First-principles data

Compound, Symmetry, System, Functional, "Smallest vertical energy difference, up to 5 eV, between the electron band and the next band near the conduction band edge in HSE06 [eV]"
diopside (CaMgSi2O6), No. 15, -, HSE06 hybrid DFT, 1.93
TlPaO3, Pm-3m, -, HSE06 hybrid DFT, 0.32
Y3ScO6, Ia-3, carriers: electrons, HSE06 hybrid DFT, 0.64
BeAl2SiN4, Pc, -, HSE06 hybrid DFT, 0.14